Y3Ru2Ge4 (space group C2/m) by DFT-r2SCAN → states at the Fermi level per eV per atom of its element (Y 4d) 0.48, states at the Fermi level per eV per atom of its element (Ru 4d) 0.72, states at the Fermi level per eV per atom of its element (Ge 4s) 0.028, states at the Fermi level per eV per atom of its element (Ge 4p) 0.24
Bi₂Pt₂Sr (space group No. 129) by r2SCAN+rVV10 → wavelength (dip in reflectance) 470 nm, reflectance (dip in reflectance) 37 %
Ba3PTe (space group P21/m) by r2SCAN+rVV10 → elastic constant (C44) 3.9 GPa, elastic constant (C55) 12.9 GPa, elastic constant (C66) 22.0 GPa, elastic constant (C15) 1.3 GPa, elastic constant (C25) 0.1 GPa, elastic constant (C35) -0.1 GPa
Sr2Pt2Sn (space group C2/c) by DFT-r2SCAN → plasma frequency 2.86 eV, rms Fermi velocity 3.90 ×10⁵ m/s, resistivity times mean free path 25.1 ×10⁻¹⁶ Ω m², lowest plasma frequency 2.25 eV, highest plasma frequency 3.79 eV, resistivity times mean free path along best axis 15.7 ×10⁻¹⁶ Ω m²
RhFe₃ (space group No. 123) by DFT-r2SCAN → formation energy -0.17 eV/atom
Y3Te4 (space group C2/m) by r2SCAN+rVV10 → shear modulus 28.2 GPa, Young's modulus 69.0 GPa, Poisson ratio 0.22, density 5.68 g/cm³, hydrostatic bulk modulus 41.6 GPa, universal anisotropy index 0.70
TiRhPtSn (space group I-4m2) by DFT-r2SCAN → mean interband ε2 from 800 to 2500 nm 31
Au₂RhSc (space group No. 139) by DFT-r2SCAN → colour CIELAB (L*) 78, colour CIELAB (a*) -2, colour CIELAB (b*) 1, colour CIELAB (C*) 2